First-principles data

wurtzite aluminum nitride (P63mc), germanium-hafnium pair (Ge_Al–Hf_Al), defect charge of -2 | r2SCAN (remark: such values missed their lab check) | initial-state N 1s core-level binding energy shift relative to the pristine crystal for an atom 4.2 Å from the defect center -1.37 eV | initial-state N 1s core-level binding energy shift relative to the pristine crystal for an atom 4.3 Å from the defect center -1.37 eV